DFT results

## m-HfO₂(1̄11) chlorinated to 9.2 Cl per nm², ligand transfer Cl* + BBr3 → Br* + BClBr2, which hands Br to a top Hf atom (originally bonded to 4 O and 3 Cl), 1.31 nm² surface cell
ωB97M-V//r2SCAN+rVV10 results
remark: r2SCAN+rVV10 missed its lab check on barriers; a far lower form of the product probably exists; a lower path may exist; includes the strain of a crowded layer
transition-state energy relative to the adsorbed products: 1.63 eV

## normal In-O bond near the interface of a-Al₂O₃ on a-InGaZnO₄, 3.3 Å into the amorphous InGaZnO4 from interface 2, total charge 0, reaction: In-O + HF → In-F + H-O
HSE06 hybrid DFT results
remark: one path at one site in one model; a higher saddle may be missing; more than one step, with one saddle converged; not checked against measurements
reverse energy barrier: 0.75 eV

## (0001) surface of β-Si₃N₄ with 6.0 NH₂ nm⁻² and 6.0 NH nm⁻², etch step (*N)2SiF2 + NH3(g) → (*N)SiF2(NH2) + *NH (NH3 breaking the Si-N back bond; once the site has reacted with 1 HF; the site also has a dative bond to *NH2), 1.50 nm² surface cell
RPBE//r2SCAN+rVV10 results
remark: r2SCAN+rVV10 missed its lab check on barriers; other bonds change too
reverse activation barrier, Ea,rev: 1.93 eV

## a Si dangling bond (backed by three Si) near the interface of HfO2/SiO2 on Si(001), 0.6 Å into the Si from interface 4, the lower (001) face of Si against SiO2, total charge 0, reaction: Si• + NH3 → Si-NH2 + H
HISS results
remark: one path at one site in one model; the bonds that change differ from those named; the released atom ends up bonded, not free; the products have a lower arrangement; not checked against measurements
reverse energy barrier: 0.50 eV
EFS − EIS: 1.07 eV

## oxygen atom at a regular site near the amorphous SiO₂/amorphous InGaZnO₄ interface, structural model 2, 4.4 Å into the amorphous InGaZnO4 from interface 2, total charge +1, reaction: O-H → H on another O, sought towards the channel's middle
r2SCAN meta-GGA results
remark: one path at one site in one model; the end is hardly a minimum; not checked against measurements
reverse energy barrier: 0.01 eV
EFS − EIS: 0.92 eV

## a Si dangling bond (backed by two O and one Si) near the interface of SiO2 on Si(110), 1.4 Å into the amorphous SiO2 from interface 1, total charge 0, reaction: Si• + H2O → Si-OH + H
LC-ωPBE results
remark: one path at one site in one model; the released atom ends up bonded, not free; an end point may not be fully relaxed; more than one step, with one saddle converged; not checked against measurements
reverse energy barrier: 1.13 eV

## clean Si(001)-2×1 with rebonded SB steps, reaction AsH2C(CH3)3(g) → AsHC(CH3)3* + H* (dissociative adsorption) at the two atoms of the upper terrace's last dimer (bare Si and bare Si), 4.73 nm² cell
r2SCAN+rVV10 results
remark: this method missed its lab check on barriers; a bare dimer is flat rather than buckled in some state; a structure isn't fully relaxed; the steps were kept buckled, though a level form with spins is lower in some methods
barrier for the reverse reaction: 1.73 eV

## Re(0001) with 8.6 O per nm² on its terrace, etch step *ReO + *O → ReO2(g) (the Re is an adatom, and takes O from the terrace), 1.05 nm² cell
rev-vdW-DF2//r2SCAN+rVV10 results
remark: not checked against measurements; a structure isn't fully relaxed
transition-state energy relative to the adsorbed products: 0.47 eV

## N vacancy near the interface of Si₃N₄ on the polar faces of GaN, 6.0 Å into the GaN from interface 2, the N face, (000-1), of GaN against Si3N4, total charge +2, reaction: H in the N vacancy → the vacancy + H on a nearby anion
HSE06 hybrid DFT results
remark: one path at one site in one model; the products have a lower arrangement; not checked against measurements
reverse energy barrier: 1.26 eV
EFS − EIS: 1.11 eV

## Si2N• center near the Si₃N₄/Si(001) interface, 4.1 Å into the amorphous Si3N4 from interface 2, total charge 0, reaction: N• + H2 → N-H + H
HISS results
remark: one path at one site in one model; the H2 is bound to the site; the released atom ends up bonded, not free; a doubtful saddle; no saddle lies above both ends; a carrier stays in the bands, so the reacting atoms have another charge; not checked against measurements
reverse energy barrier: 0.91 eV

## hydroxylated α-quartz SiO₂(0001) with 9.7 geminal silanols per nm², etch step (*O)2Si(OH)2 + HI(g) → (*O)2SiI(OH) + H2O(g) (HI replacing OH), 1.44 nm² surface cell
HSE06-D3(BJ)//r2SCAN+rVV10 results
remark: r2SCAN+rVV10 missed its lab check on barriers; a higher saddle may lie on the way; the saddle covers only a later part of the step; the saddle covers only part of the step
transition-state energy relative to the adsorbed products: 0.84 eV

## normal Ga-O bond near the interface of a-Al₂O₃ on a-In₃GaZn₂O₈, 0.4 Å into the amorphous Al2O3 from interface 1, total charge 0, reaction: Ga-O + H2O → Ga-OH + H-O
RPBE results
remark: one path at one site in one model; may include a change elsewhere in the stack; the products have a lower arrangement; not checked against measurements
reverse energy barrier: 0.17 eV
EFS − EIS: 0.85 eV